Calculated properties

At the r²SCAN level, the lanthanum titanium sulfide LaTiS$_3$ in Pnma, No. 62 shows a shear modulus of 47 GPa and a Young's modulus of 118 GPa. At the an optimally tuned hybrid with spin-orbit coupling level, V2Mo2O11 in P1 shows a computed band gap of 2.7 eV.